Computed values

SiOCH, modeled as methylated amorphous SiO$_{2}$ with 2.8 Si-CH$_{3}$ and 1.4 OH per nm², reaction O-H* + Ru(EtCp)2 → O-Ru(EtCp)* + EtCpH (Ru(EtCp)2 = bis(ethylcyclopentadienyl)ruthenium) at a full inhibitor layer of butylphosphonic acid (bound by BuPO3H2 + OH* → PC4H10O3* + H2O; 0.7 per nm²), lateral cell area 1.45 nm², under 10 Pa of gas / transition-state theory on optB88-vdW//r2SCAN+rVV10 (remark: not checked against measurements; one patch of a glass that a learned potential made; the slab may have a lower form; with estimated vibrations) / log₁₀ of the net reaction rate per surface site (s⁻¹) at 150 °C, side reactions ignored: -19.5 / log₁₀ of the net reaction rate per surface site (s⁻¹) at 250 °C, side reactions ignored: -14.9 / log₁₀ of the net reaction rate per surface site (s⁻¹) at 350 °C, side reactions ignored: -12.0
amorphous Si$_{3}$N$_{4}$, surface groups: 4.3 NH$_{2}$/nm² + 4.3 NH/nm², reaction RuO4 → RuO4* (in which the surface's Si-N bond parts) at a full inhibitor layer of hexafluoroacetylacetone (enol) (bound by Hhfac + NH2* → C5HO2F6* + NH3; 1.7 per nm²), less one molecule per cell,, lateral cell area 1.16 nm², under 10 Pa of gas / transition-state theory on HSE06-D3(BJ)//r2SCAN+rVV10 (remark: not checked against measurements; a structure isn't fully relaxed; from a constrained structure, not a true saddle; its edge-sharing tetrahedra may be unusually reactive; one patch of a glass that a learned potential made; the final products' energy is unknown; the slab has a lower form; with estimated vibrations) / log₁₀ of the net reaction rate per surface site (s⁻¹) at 150 °C, side reactions ignored: -24.6 / log₁₀ of the net reaction rate per surface site (s⁻¹) at 250 °C, side reactions ignored: -19.8 / log₁₀ of the net reaction rate per surface site (s⁻¹) at 350 °C, side reactions ignored: -16.4